compound; space group; functional; remark; net magnetization [Bohr magnetons per atom]
AuBS2; Cc; r2SCAN meta-GGA; -; 0.00
Ti₃CrC; P2/m, No. 10; r2SCAN meta-GGA; the magnetic order is undecided; 0.30
Co7Ge; Pm-3; r2SCAN meta-GGA; -; 1.57
PdAl₂O₄; P2₁/c, No. 14; r²SCAN+rVV10; -; 0.00
MoOF; Pmn2₁, No. 31; r²SCAN+U; -; 0.00
Sc₂Re; Cmcm, No. 63; r2SCAN meta-GGA; the magnetic order is undecided; 0.00
1T-VSe2; P-3m1; r²SCAN+D4; the magnetic order is undecided; 0.36
CoGeNS₂; Pca2₁, No. 29; r²SCAN+rVV10; -; 0.00
BaSrZrO₄; Cmme, No. 67; r2SCAN meta-GGA; -; 0.00
suredaite (PbSnS₃); -; r²SCAN+rVV10; -; 0.00
Mg₄SnB₂; R3̄m, No. 166; r2SCAN meta-GGA; -; 0.00
Ti₃CrCo₄GeSi₃; Pm, No. 6; r2SCAN meta-GGA; -; 0.00
SrYAlTiO₆; P4₂/n, No. 86; r2SCAN meta-GGA; -; 0.00
half-Heusler TiIrAs; -; r2SCAN meta-GGA; -; 0.00
Li₂AuSb; F4̄3m, No. 216; r²SCAN+rVV10; -; 0.00
AuSiAs; Cc, No. 9; r²SCAN+rVV10; -; 0.00
Be₅BO₅N; P3m1, No. 156; r2SCAN meta-GGA; -; 0.00
TiP₃N₆; P6̄2c, No. 190; r²SCAN+rVV10; -; 0.00
La₁₆Ti₁₁ReO₄₈; R3̄, No. 148; r²SCAN+U; -; 0.00
Cu₂Cr₃F₂₁; P1̄, No. 2; r²SCAN+U+rVV10; the magnetic order is undecided; 0.04
NbFe2AlC2; P63/mmc; DFT (PBEsol); -; 0.00
Ag₄Cu₅O₁₀; P2/m, No. 10; r2SCAN meta-GGA; -; 0.00
Y₂Cu₃O₆; P6/mmm, No. 191; r²SCAN+U; -; 0.00
ScNbO₃; P3̄m1, No. 164; r2SCAN meta-GGA; -; 0.00
PdSnF6; R-3; r2SCAN meta-GGA; the magnetic order is undecided; 0.25
Mn₃Ge₂Sb₈; R3̄, No. 148; r2SCAN meta-GGA; -; 0.84
TiMo₃Sn₂; P3m1, No. 156; r2SCAN meta-GGA; -; 0.00
LaVP₂; Cmm2, No. 35; r²SCAN+rVV10; the magnetic order is undecided; 0.00
Sc₄ZrN₂; R3̄m, No. 166; r2SCAN meta-GGA; the magnetic order is undecided; 0.21
Hf2PNSe; P21/m; r²SCAN+rVV10; -; 0.00
SrHfS₄; C2/m, No. 12; r²SCAN+rVV10; -; 0.00
Ga2GeO5; P-1; r²SCAN+U; -; 0.00